Within DFT-r2SCAN, substitutional tin adjacent to a carbon interstitial in silicon (Si) (spin-polarized, total moment 0 μB at charge state 0 and 1 μB at charge state -1) (remark: such energies were too low in their lab check) is found to have a Franck-Condon photoionization energy for electron release from charge -1 of 0.10 eV and a vertical emission energy for recombination of a valence band hole with the defect in charge state -1 of 0.67 eV.
A zirconium interstitial in baddeleyite (zirconia) (net magnetization 0 μB (q = 0), 1 μB (q = -1), metastable geometry for q = 0) was studied in HISS (remark: a lower electronic state was found; such values missed their lab check), where its Franck-Condon photoionization energy for electron release from charge -1 equals 1.34 eV.
Within DFT-r2SCAN, a substitutional fluorine impurity at the nitrogen site adjacent to a substitutional manganese impurity at the gallium site in gallium nitride (GaN) (spin-polarized, total moment 4 μB at charge state 0 and 5 μB at charge state -1) (remark: one charge is never the lowest (negative U); may be a broken-symmetry spin state; it has rearranged away from the named sites; such energies were too low in their lab check) is found to have a Franck-Condon photoionization energy for electron release from charge -1 of 1.10 eV and a vertical emission energy for recombination of a valence band hole with the defect in charge state -1 of 1.26 eV.
Within DD-r2SCAN, a substitutional magnesium impurity at the zinc site adjacent to a vacancy on the oxygen sublattice in zinc oxide (ZnO) (spin-polarized, total moment 0 μB at charge state +2 and 1 μB at charge state +1) (remark: one charge is never the lowest (negative U); the pair isn't bound at some charges; such values missed their lab check) is found to have a Franck-Condon photoionization energy for electron release from charge +1 of 2.12 eV and a vertical emission energy for recombination of a valence band hole with the defect in charge state +1 of 1.23 eV.